CuPd7Ag10 (space group P-1), close pair; r²SCAN+SOC; electronic density of states near the Fermi level (within about 0.4 eV) 0.330 states/eV per atom
intermetallic MoRu5Al4 (space group P4/mmm), indium replacing aluminum (InAl) (8-fold site), 1 in 16; PBEsol; electronic density of states near the Fermi level (within about 0.4 eV) 0.710 states/eV per atom
intermetallic NbCrPt6 (space group P4/mmm); WC; electronic density of states near the Fermi level (within about 0.4 eV) 0.796 states/eV per atom; DOS spin polarization near EF 52.23 %; maximum local spin moment 3.251 μ_B
B2 ruthenium aluminide (space group Pm-3m), antimony replacing aluminum (SbAl), 6.25% Sb; optB88-vdW; electronic density of states near the Fermi level (within about 0.4 eV) 0.740 states/eV per atom